Computed values

When a defect pair of an interstitial H atom and a N vacancy in c-boron nitride (charge +1, spin 1/2, about C3v symmetry, nucleus: H with 1 B at 1.22 Å, part of the defect and with the most spin) is calculated with DD-PBE0 on HSE06 geometries, the A_iso(¹H) is 130 MHz, the ¹H dipolar hyperfine coupling T (A∥ = a_iso + 2T) is 28.3 MHz and the net unpaired spin inside the atomic Voronoi polyhedron is 0.165 electrons.
We ran HSE06 on Ca on Zr's site next to interstitial H in monoclinic ZrO2 in P21/c (charge 0, spin 1/2, about C1 symmetry, nucleus: H with 1 O at 0.98 Å, 1 Ca at 2.21 Å and 1 Zr at 2.45 Å, part of the defect, 3.01 Å from the atom with the most spin) (remark: this charge is never the stable one) and found that its A_iso(¹H) is -0.49 MHz, its ¹H dipolar hyperfine coupling T (A∥ = a_iso + 2T) is 2.17 MHz and its net unpaired spin inside the atomic Voronoi polyhedron is 0.000 electrons.
When a defect pair of an interstitial H atom and Zn incorporated on the Al sublattice in AlN (aluminium nitride) (charge +1, spin 1/2, about Cs symmetry, nucleus: H with 1 N at 1.01 Å and 1 Zn at 1.85 Å, part of the defect, 2.64 Å from the atom with the most spin) is calculated with HSE06, the A_iso(¹H) is 2.50 MHz, the ¹H dipolar hyperfine coupling T (A∥ = a_iso + 2T) is 1.77 MHz, the net unpaired spin inside the atomic Voronoi polyhedron is -0.004 electrons, the Ns↑ − Ns↓ in the atom's PAW sphere is 0.001 electrons and the p contribution to the site's PAW-sphere spin magnetisation is -0.001 electrons.
We ran PBEsol on HSE06 geometries on a defect pair of an interstitial H atom and a P vacancy in GaP (gallium(III) phosphide) (charge +1, spin 1/2, about Cs symmetry, nucleus: H with 1 Ga at 1.60 Å, part of the defect, 2.79 Å from the atom with the most spin) (remark: this charge is never the stable one) and found that its A_iso(¹H) is 46.9 MHz, its ¹H dipolar hyperfine coupling T (A∥ = a_iso + 2T) is 4.95 MHz and its net unpaired spin inside the atomic Voronoi polyhedron is 0.106 electrons.